hexagonal La3BeVS7 (P63, no. 173) was studied in r2SCAN with spin–orbit coupling, where its V orbital moment for magnetization along [−0.20 1 0] equals -0.022 μ_B.
tetragonal Mn2CoB2 (P4/mbm, no. 127) was studied in r2SCAN with spin–orbit coupling, where its m_orb(Mn) for M ∥ c equals 0.013 μ_B and its m_orb(Mn) for M ∥ a equals 0.011 μ_B.
tetragonal Ti2RhPd9 (P4/mmm, no. 123) was studied in r2SCAN with spin–orbit coupling, where its Rh orbital magnetic moment (spin quantization axis along b) equals 0.194 μ_B.
Within r2SCAN with spin–orbit coupling, tetragonal TaFeGe (P4/nmm, no. 129) is found to have a m_orb(Ta) for M ∥ c of -0.004 μ_B, a m_orb(Ta) for M ∥ a of -0.014 μ_B and a m_orb(Ge) for M ∥ a of 0.000 μ_B.
Within r2SCAN with spin–orbit coupling, tetragonal Ag2MnInS4 (I-4, no. 82) is found to have a m_orb(Mn) for M ∥ c of -0.003 μ_B and a m_orb(Mn) for M ∥ a of -0.004 μ_B.
orthorhombic Cr2CoRh (Pmmm, no. 47) was studied in r2SCAN with spin–orbit coupling, where its Cr orbital moment for magnetization along [1 0 −0.20] equals -0.002 μ_B and its Cr orbital magnetic moment (spin quantization axis along b) equals -0.005 μ_B.
quaternary Heusler MnFeCoGa (F-43m) was studied in r2SCAN with spin–orbit coupling, where its orbital magnetic moment of gallium with spins along [110] equals 0.002 μ_B.
monoclinic Mn2PtSe6 (C2/m, no. 12) was studied in r2SCAN with spin–orbit coupling, where its orbital magnetic moment of manganese with spins along [302] equals 0.031 μ_B.